Computed values

We ran DD-PBE0 on HSE06 geometries on a strontium–oxygen divacancy in tetragonal SrTiO3 (charge +1, spin 1/2, on the O site with 4 Sr and 2 Ti at a mean 2.49 Å, about C1 symmetry, nucleus: Sr with 12 O at 2.64 to 2.96 Å, 2.94 Å from the atom with the most spin) (remark: this charge is never the stable one; some of the distortion may be the host's own; the isotropic part lacks core polarization) and found that its isotropic HFC of ⁸⁷Sr is 2.00 MHz and its b(⁸⁷Sr) (hyperfine convention A∥ = a + 2b) is 0.13 MHz.